formula & symmetry & case & theory & N(E_F) [states/eV per atom] \\
\hline
Bi2TiAlO6 & #123 & at 3 GPa & PBE & 0.305 \\